DFT results

Compound  Symmetry  System  Method  Remark  Calculated band gap [eV]  measured
tetragonal RbK2TaSe4  I-42m, No. 121  -  GW (G0W0 from HSE06)  -  4.16  -
cubic Sr3PBr3  Pm-3m, No. 221  on the lattice of Ca3PBr3  SCAN+rVV10  -  1.35  -
rhombohedral ZnPbF6  R-3, No. 148  -  QSGW  -  7.70  -
monoclinic CuAg2Ni3O6  C2/m, No. 12  -  HSE06  -  0.00  -
monoclinic KCd2InTe3Se  Cm, No. 8  -  r2SCAN  -  1.04  -
γ-TiAl  -  -  HSEsol  -  0.00  TiAl (phase not stated): band gap 0 eV (metallic, no gap)
Ti2Nb2SeS  Imma  +3.38% shear strain between [010] and [001]  rVV10  -  0.00  -
orthorhombic InVO4  Cmcm, No. 63  +2.25% shear strain between [010] and [001]  HSE06  -  4.83  -
tetragonal MnSi2  I4/mcm, No. 140  -  HSE06  -  0.00  -
TiRuAl2  F-43m  at 12 GPa  B1WC  -  1.31  -
monoclinic MnNb2O6  C2/m, No. 12  -  HSE06  -  3.46  -
triclinic KCdSbI5Br  P1, No. 1  -  SG4  -  2.37  -
FrLiHgTeSe  C2221  -  DSH  -  1.99  -
monoclinic SrPb5Si2Cl4  C2/m, No. 12  -  PBEsol  doubtful: it relaxed to a cell whose proportions differ from the given one's by over 8%  0.00  -
monoclinic Pt8AgAu  P2/m, No. 10  -  BEEF-vdW  -  0.00  -
monoclinic Rb2LaBiTe4  P2/m, No. 10  -  HSE06  -  2.09  -
W2AgCuAl8  P312  -  MS-B86bl  -  0.00  -
K2CdThTe4  P2/m  -  HSE06  -  1.55  -
MoW3O12  Pm  +0.8% biaxial strain in the (001) plane  SCAN0  -  3.33  -
SrPb3S4  Cmmm  -  LDA  -  0.69  -
Tl2ZrCl4IBr  Cm  -  GLLB-SC  -  4.36  -
CaPtAs2O8  C2/m  -  vdW-DF3-opt1  -  1.45  -
tetragonal Pt4GaGe  P4/mmm, No. 123  -  HSE12s+SOC  -  0.00  -
orthorhombic Cu3Ni3Sn2  Fmmm, No. 69  +1.5% biaxial strain in the (100) plane  r2SCAN  -  0.00  -
hexagonal NaAlPH  P63mc, No. 186  at 10 GPa  HSE06  -  2.73  -
Cu2InScO4  P2/m  on the lattice of Cu2InAlO4  DD-r2SCANH  -  3.39  -
rhombohedral Sn3Si4  R-3m, No. 166  -  r2SCAN+SOC  -  0.00  -
HgMg3S4  P-4m2  -  HSE06@PBE  -  2.86  -
rhombohedral Ga4AlN2P3  R3m, No. 160  -  r2SCAN  -  0.00  -
BaCuGaSn2  I4mm  -  HSE06  -  0.00  -
Au2In  I4/mmm  -  HSE12+SOC  -  0.00  -
triclinic CaMg2Al2Se6  P1, No. 1  -  BLYP  -  1.74  -